First-principles data

Task: estimate the DFT-r2SCAN result for Mg1 Ni1 Sn6 Sr2 [P-3m1, trigonal].
Answer: width of hyperbolic range 0.00 eV and mean interband ε2 from 800 to 2500 nm 43

Task: estimate the DFT-r2SCAN result for La3Ni2Cu3 [Cmcm].
Answer: width of hyperbolic range 0.00 eV and mean interband ε2 from 800 to 2500 nm 42

Q: What does DFT-r2SCAN give for Al1 Ca3 Li2 [P-3m1, trigonal]?
A: The width of hyperbolic range is 0.00 eV and the mean interband ε2 from 800 to 2500 nm is 28.

Q: What does DFT-r2SCAN give for Ga2 Ni3 Pt1 Sc2 [P3m1, trigonal]?
A: The width of hyperbolic range is 0.00 eV and the mean interband ε2 from 800 to 2500 nm is 32.

Q: What does DFT-r2SCAN give for Nb5 Pd2 [I4/mmm, tetragonal]?
A: The width of hyperbolic range is 0.00 eV and the mean interband ε2 from 800 to 2500 nm is 52.

Q: What does r²SCAN+rVV10 give for Ba1 Mo3 Te3 [P6_3/m, hexagonal]?
A: The width of hyperbolic range is 0.21 eV and the mean interband ε2 from 800 to 2500 nm is 4.8.

Task: estimate the DFT-r2SCAN result for Sn5 Y1 [Pmmn, orthorhombic].
Answer: width of hyperbolic range 0.00 eV and mean interband ε2 from 800 to 2500 nm 77

Task: estimate the DFT-r2SCAN result for Sr2Mg15Zn2 [R-3m].
Answer: width of hyperbolic range 0.00 eV and mean interband ε2 from 800 to 2500 nm 57

Q: What does DFT-r2SCAN give for Au1 Mg5 Zn4 [P4/mmm, tetragonal]?
A: The width of hyperbolic range is 0.00 eV and the mean interband ε2 from 800 to 2500 nm is 64.

Task: estimate the DFT-r2SCAN result for Ba1 Na3 O8 [I4/mmm, tetragonal].
Answer: width of hyperbolic range 0.62 eV and mean interband ε2 from 800 to 2500 nm 3.2

Q: What does DFT-r2SCAN give for Cu2 Ni3 Se8 [C2/m, monoclinic]?
A: The width of hyperbolic range is 0.00 eV and the mean interband ε2 from 800 to 2500 nm is 40.

Q: What does DFT-r2SCAN give for SrNiPdAs2 [P4/nmm]?
A: The width of hyperbolic range is 0.00 eV and the mean interband ε2 from 800 to 2500 nm is 33.

Q: What does DFT-r2SCAN give for Ta4Nb2C5 [C2/m]?
A: The width of hyperbolic range is 0.00 eV and the mean interband ε2 from 800 to 2500 nm is 44.

Q: What does DFT-r2SCAN give for Au1 Pd1 Y2 [P2_1/m, monoclinic]?
A: The width of hyperbolic range is 0.00 eV and the mean interband ε2 from 800 to 2500 nm is 37.

Q: What does DFT-r2SCAN give for Cu1 Y2 Zn2 [C2/m, monoclinic]?
A: The width of hyperbolic range is 0.00 eV and the mean interband ε2 from 800 to 2500 nm is 47.

Q: What does DFT-r2SCAN give for Cu1 O1 Zr3 [Cmcm, orthorhombic]?
A: The width of hyperbolic range is 0.00 eV and the mean interband ε2 from 800 to 2500 nm is 29.